Calculated properties

## La3IO8 (space group #166)
GGA-PBE results
calculated least direct gap: 1.76 eV

## Li6Mn2O5 (space group Immm)
r²SCAN results
largest atomic moment: 3.91 μB
magnetisation: 0.00 T
lead of parallel spins over the best other order: -181 meV per magnetic atom

## Na2AgFeCl6 (space group P21/c)
r2SCAN+U+rVV10 results
density: 3.24 g/cm³
energy above competing phases: 0 meV/atom

## CsFeO2 (space group Ima2)
r2SCAN+U results
density: 4.89 g/cm³